W_Ga + H near the interface of amorphous Al$_2$O$_3$ on amorphous InGaZnO$_4$, in the amorphous InGaZnO$_4$, 0.5 Å away from interface 1
functional: DFT-r2SCAN
remark: one site in one model; a metastable level in HSE06; the glass itself may hold the carrier; the passivant doesn't stay bonded at the defect; includes a wider rearrangement of the stack; the same calculation in HSE06 missed its lab check
(+3/+2) charge transition level above the VBM of amorphous InGaZnO$_4$: 1.22 eV